Calculated properties

[HSE06 on r2SCAN geometries] amorphous In-Ga-Zn oxide (In:Ga:Zn = 1:2:1), In atom (bonded to 5 O and 1 H; to 5 O without the defect; 1.87 Å from the defect) at an O vacancy holding one H (charge +1; as H on metal; the missing O was bonded to 1 In and 2 Zn; nearest metals Zn at 1.9 Å, In at 1.9 Å, Zn at 1.9 Å, Ga at 3.5 Å and Ga at 3.7 Å) (remark: such values missed their lab check, which had only other elements; a learned potential made the glass; includes a lasting rearrangement of the glass; the sign means little, as η is near 1): C_Q (e²qQ/h) of ¹¹⁵In = 145 MHz
[DFT-HSE06] Al₈SbAs₇ in F4̄3m, selenium substituting for arsenic (Se_As), ordered alloy, 24g site, 4 Al nearest neighbours at a mean 2.47 Å, elemental reservoirs (remark: not checked against measurements): E_form (EF at midgap) = -0.35 eV, equilibrium charge state for a mid-gap Fermi level = 1 e, formation energy E_f of the defect with charge +1 for a Fermi level at the top of the valence band = -1.19 eV
[r2SCAN+rVV10] clean (110) surface of rutile-phase GeO₂ following HF adsorption to a coverage of 5.6 molecules/nm², 1.07 nm² surface cell (remark: sensitive to the slab's thickness): mean Bader charge before modification of surface Ge bonded to 1 F of the added atoms = 2.53 e, mean Bader charge of surface Ge bonded to 1 added F, after modification = 2.63 e, pre-modification average Ge–O back-bond distance (bonds that remain unbroken) at surface Ge sites that bind 1 added F = 1.852 Å, mean Ge–O back-bond length after modification, intact back bonds of surface Ge bonded to 1 added F = 1.899 Å
[PBEsol on HSE06 geometries] HfO2 in Pca21, In on Hf's site, charge -2, spin 1/2, about C1 symmetry, nucleus: O with 3 Hf at 2.08 to 2.17 Å, 2.53 Å from the atom with the most spin (remark: this charge is never the stable one; the electron may be partly the host's own): ¹⁷O isotropic hyperfine coupling constant = -45.4 MHz, ¹⁷O dipolar hyperfine coupling T (A∥ = a_iso + 2T) = -4.27 MHz, Voronoi spin population of the atom = 0.052 electrons
[HISS] oxygen vacancy (V_O) in amorphous indium gallium zinc oxide with In:Ga:Zn = 2:1:2, mean across samples (remark: a learned potential made the glass; not checked against measurements): +2/0 transition level depth below the conduction band edge, from the global-minimum site of each charge state = -0.04 eV
[r2SCAN molecular dynamics] H/Si(111) with one H atop every surface Si atom, recoil ejection of H from the surface, kick 25° from the outward normal at a random open azimuth to the outermost H, which has 1 H-Si bond to the surface, 1.15 nm² cell at 0 K, single trajectory after a 3.886 eV recoil: H restoring force (t = 2.46 fs) = 2.87 eV/Å, H restoring force (t = 5.24 fs) = 2.18 eV/Å, H restoring force (t = 10.72 fs) = 0.51 eV/Å, H restoring force (t = 18.07 fs) = 0.14 eV/Å, H restoring force (t = 27.63 fs) = 0.04 eV/Å
[r2SCAN on HSE06 geometries] germanium (Ge), substitutional aluminum complexed with substitutional sulfur (Al_Ge–S_Ge), at the measured lattice, charge 0, spin 1/2, about C3v symmetry, nucleus: Ge with 4 Ge at 2.45 Å, 6.1 Å from the atom with the most spin, mean of 6 alike (remark: the cell is far too small for this state; sensitive to the k-mesh; the isotropic part lacks core polarization): isotropic ⁷³Ge hyperfine constant = -17.0 MHz, ⁷³Ge axial hyperfine parameter b (defined by A∥ = a + 2b) = -0.46 MHz
[DD-r2SCAN + one-dimensional multiphonon theory with HSE06 coupling] CuAu-type InGaAs₂, gold substituting for gallium (Au_Ga), spin-polarized, total moment 0 μB at charge state 0 and 1 μB at charge state -1 (remark: the spin is unsure; from an extrapolated curve; other routes probably dominate; depends on where the coupling is taken; such values missed their lab check badly, and real capture can be far faster): direct MPE hole capture cross section at room temperature (initial charge -1) = 1.6e-20 cm²
[RPBE//rev-vdW-DF2] Si₂H₆* dissociation to 2 SiH₃* on Mo(321) pre-covered with 10.8 F atoms/nm², surface cell area 1.11 nm² (remark: an adsorbate has partly split; an adsorbed state may be short-lived; it may split as it lands; the layer rearranges into a higher form than its reference, and a lower one may exist; the barrier may be too low, as DFT didn't follow the whole path; the reactant is unbound in this method, so this means little): activation energy (Ea) relative to the adsorbed reactant state = 0.76 eV
[DFT-PBEsol] Ge diffusion along the Σ7 (21-30)[0001] symmetric tilt grain boundary in hcp Ru (remark: the same calculation in r2SCAN missed its lab check; may depend on the cell's width): Ge interstitial/interstitialcy migration energy, [45̄10] direction = 3.43 eV
[LAK on r2SCAN geometries] GaSb (F-43m) with Zn on 3.12% of the Ga sites (5.5×10²⁰ cm⁻³), periodic array of neutral dopants, at the undoped r2SCAN+rVV10 lattice, no spin-orbit coupling (remark: the same calculation in HSE06 missed its lab check): calculated change in Eg with doping (host-like valence edge to host-like conduction edge) = -0.010 eV
[DFT-r2SCAN] amorphous indium-gallium oxide (1:5 In:Ga), O atom (bonded to 1 In and 2 Ga; 3.91 Å from the defect) at interstitial H (charge +1; as a hydroxyl; nearest metals Ga at 2.5 Å, In at 2.6 Å, Ga at 2.6 Å, Ga at 2.7 Å and In at 2.8 Å) (remark: such values missed their lab check; a learned potential made the glass): ¹⁷O quadrupole coupling C_Q (eQV_zz/h) = 5.45 MHz, quadrupole asymmetry parameter η = 0.40
[r2SCAN+rVV10] fluorinated wurtzite ZnO(101̄0) (11.9 F nm⁻²), etch step *ZnF2 + HCl(g) → *ZnF2-Cl + H (on 1 O), where Cl is shared with Zn (HCl splitting its H-Cl bond), 1.34 nm² surface cell (remark: the surface is metastable, as it has a lower form): ΔE_ZPE of adsorption into the pre-reaction state = 0.05 eV, zero-point vibrational energy (ZPVE) contribution to the reaction energy from isolated reactants to product = 0.14 eV
[r2SCAN+rVV10] La,P-codoped polar orthorhombic Hf₀.₅Zr₀.₅O₂ (Pca2₁) with 3.12% La and 3.12% P on the cation sites, fully relaxed, single Hf₁₅Zr₁₅LaPO₆₄ SQS: effective coordination number of P = 4.0, average length of bonds to P = 1.567 Å, effective coordination number of O = 3.2, average length of bonds to O = 2.098 Å
[DFT-r2SCAN] ceria (CeO₂) in Fm3̄m, cubic fluorite phase, [100] tensile loading, zero lateral and shear stresses (remark: run without spin, though a magnetic state lies lower at the highest stress; past the first instability in r2SCAN): ε_trans along [010] at ε_axial = +37.5% = -3.3 %, ε_trans along [010] at ε_axial = +40% = -3.1 %, ε_trans along [010] at ε_axial = +42.5% = -3.0 %, ε_trans along [010] at ε_axial = +45% = -2.8 %, ε_trans along [010] at ε_axial = +47.5% = -2.6 %, ε_trans along [010] at ε_axial = +50% = -2.4 %
[DFT-HSE06] indium phosphide (InP), nitrogen substituting for phosphorus complexed with oxygen substituting for phosphorus (N_P–O_P), charge 0, spin 1/2, about Cs symmetry, nucleus: N with 4 In at 2.23 to 2.25 Å, part of the defect, 2.25 Å from the atom with the most spin: integrated p spin density inside the atomic PAW sphere = 0.052 electrons
[transition-state theory on r2SCAN+rVV10] clean (101̄0)-oriented AlN surface, reaction GeH4(g) → GeH3* + H* (dissociative adsorption; GeH3 goes to the N atom and H to the Al atom) at two bonded surface atoms (bare Al and bare N), 1.23 nm² surface cell (remark: this method missed its lab check on barriers): lg(r/s⁻¹) per free surface site, gas → TS, 1 Torr, 1100 °C = 3.4, lg(r/s⁻¹) per free surface site, gas → TS, 1 Torr, 1350 °C = 3.4, lg(r/s⁻¹) per free surface site, gas → TS, 1 Torr, 1600 °C = 3.4, log10 of the rate constant in s⁻¹ from the adsorbed state at 1100 °C = 10.8, log10 of the rate constant in s⁻¹ from the adsorbed state at 1350 °C = 11.0, log10 of the rate constant in s⁻¹ from the adsorbed state at 1600 °C = 11.1
[RPBE//r2SCAN+rVV10] rearranged form of amorphous InGaZnO4 with OH, after adsorbing 5.2 HCl per nm², removal of one surface atom as ZnCl2(g), 1.16 nm² cell (remark: not checked against measurements; a rebuilt layer, which a real surface needn't reach; an upper bound; one patch of a glass that a learned potential made): removal energy at the easiest site found, with any ligands taken from the surface = 1.12 eV
[r2SCAN with HSE06 band edges] InAl₃P₄ (indium aluminum phosphide) in P4̄3m, chlorine interstitial defect (Clᵢ), alloy with an ordered atomic arrangement (remark: a lower state may be missing; the guest may have taken a host atom's site; a charge may not be stable; a further charge may be stable): max. stable charge state q = 3 e
[HSE06 ΔSCF on r2SCAN+rVV10 geometries] hydroxylated α-cristobalite SiO₂(101) (single silanols, 4.9 OH/nm²), C atom (in a molecule with no bond to the surface; bonded to H and 2 C; one of 5 alike) of intact adsorbed benzaldehyde, adsorbed at an areal density of 0.61/nm² (remark: not checked against measurements): core-level C 1s binding-energy shift (relative to C bonded to H and 2 C in gaseous benzaldehyde, a mean over 5 such atoms) = -0.16 eV
[RPBE] interstitial O at the Σ7 (321)[-111] symmetric tilt grain boundary in bcc W, one O per 0.38 nm² of grain boundary, 0 K tensile test along the boundary normal without Poisson contraction, 60-site bicrystal, smallest width 5.5 Å, boundary separation 13 Å, strain referenced to the pristine bicrystal length, tensile positive (remark: not fully relaxed): normal stress σn (ε = 15%) = 13.2 GPa, normal stress σn (ε = 18%) = 14.2 GPa
[r2SCAN on HSE06 geometries] gallium nitride (GaN), iron substituting for gallium complexed with a fluorine interstitial defect (Fe_Ga–Fᵢ), charge -1, spin 5/2, about Cs symmetry, nucleus: N with 3 Ga at 1.94 to 1.95 Å and 1 Fe at 1.98 Å, 1.98 Å from the atom with the most spin (remark: in a test radical the isotropic part was over 25% off the all-electron value): ¹⁴N isotropic hyperfine coupling constant = 5.36 MHz, axial part b of the ¹⁴N hyperfine interaction (A∥ = a_iso + 2b) = 0.70 MHz
[r2SCAN+rVV10//rev-vdW-DF2] dissociation of Ta(CH₃O)₂(NH₃)* into Ta(CH₃O)₂(NH₂)* and H* on N-terminated ε-TaN(101̄1) (remark: the same calculation in rev-vdW-DF2 missed its lab check): activation energy (Ea) relative to the adsorbed reactant state = 0.64 eV
[PBEsol on HSE06 geometries] zinc-blende GaAs in F-43m, Se on As's site next to a vacancy of Ga, charge 0, spin 1, about Cs symmetry, nucleus: Se with 3 Ga at 2.47 to 2.48 Å, part of the defect, 3.89 Å from the atom with the most spin (remark: the ground state is unsure): Voronoi spin population of the atom = 0.022 electrons